Calculated properties

| Formula | Case | Theory | Remark | Mean energy of the second-lowest majority-spin Ce f level in the conduction band (above the valence band edge) [eV] | Bottom of the second-lowest majority-spin Ce f level in the conduction band (above the valence band edge) [eV] | Top of the second-lowest majority-spin Ce f level in the conduction band (above the valence band edge) [eV] | Filling of the second-lowest majority-spin Ce f level in the conduction band [%] | Share on Ce of the second-lowest majority-spin Ce f level in the conduction band [%] |
|---|---|---|---|---|---|---|---|---|
| Pmc21 MgZnO2 doped with 1.3×10^21 cm^-3 Ce on Mg sites (6.25% substitution) | ordered alloy, periodic array of neutral dopants, at the undoped r2SCAN lattice, no spin-orbit coupling | LAK on r2SCAN geometries | not checked against measurements | 4.80 | 4.45 | 5.28 | 0.0 | 83 |